Task: estimate the r²SCAN+D4 result for a (010)-oriented surface of MgHgZnTe3 [Cm, #8] (6.7 Å thick film).
Answer: ionization energy 5.5 eV

Task: estimate the DFT-PBEsol result for a (110)-oriented surface of Fr2ScAgCl6 [Fm-3m, #225] (11.0 Å thick film).
Answer: ionization energy 6.5 eV

Q: What does r²SCAN+SOC give for a (11-20)-oriented surface of MgHfAs2 [R3m, #160] (7.6 Å thick film)?
A: The ionization energy is 4.4 eV.

Task: estimate the DFT-r2SCAN result for the (100) surface of Cs2MgBr4 [I4/mmm] (10.7 Å film).
Answer: ionization energy 5.6 eV

Q: What does HSE12s give for a (110)-oriented surface of ZnSnBi2 [I-42d, #122] (4.6 Å thick film)?
A: The ionization energy is 4.8 eV.

Task: estimate the WC result for a (010)-oriented surface of BaMg2S3 [Immm, #71] (12.9 Å thick film).
Answer: ionization energy 4.5 eV

Task: estimate the DFT-PBEsol result for a (11-20)-oriented surface of K4BeP2 [R-3m, #166] (13.8 Å thick film).
Answer: ionization energy 2.7 eV

Task: estimate the HSE06+D3(BJ) result for a 2D form of BiIn3Te6 [P2_1/m, #11] (1-layer-thick film).
Answer: ionization energy 4.7 eV

Q: What does HISS give for a 2D form of ordered SnS0.5Se1.5 [Cm, #8] (thickness of 2 layers) (remark: doubtful)?
A: The ionization energy is 6.8 eV.

Task: estimate the DFT-PBEsol result for a (001)-oriented surface of α-PbCl2-type MnF2 (13.7 Å thick film) (remark: not the ground state).
Answer: ionization energy 5.5 eV

Task: estimate the HISS result for a neutral tellurium antisite on the selenium site (site 2 of 2) in a sheet of Mo4S5Se2Te (36 atoms per supercell) (remark: doubtful).
Answer: ionization energy 5.8 eV

Task: estimate the DFT-r2SCAN result for a (001)-oriented surface of LiO [Pnma, #62] (12.3 Å thick film).
Answer: ionization energy 4.2 eV

Task: estimate the r²SCAN+D3(BJ) result for a (100)-oriented surface of Zn2SnGeAs4 [I-4, #82] (11.5 Å thick film).
Answer: ionization energy 5.2 eV

Task: estimate the DFT (LDA) result for a (10-11)-oriented surface of KSnF3 [R-3, #148] (5.3 Å thick film).
Answer: ionization energy 5.4 eV

Q: What does HSE12 give for a (100)-oriented surface of SrLaNiO4 [I4mm, #107] (3.8 Å thick film) (remark: doubtful: this k-mesh is coarse for a metal)?
A: The ionization energy is 5.3 eV.

Q: What does DFT-PBEsol give for a (001)-oriented surface of Ba2Se3 [P-1, #2] (13.0 Å thick film)?
A: The ionization energy is 4.0 eV.